DFT results

Task: estimate the PBE+D3(BJ) result for a sheet of 1T-TiTe2 (P-3m1) (1 layer).
Answer: cleavage energy 0.63 J/m2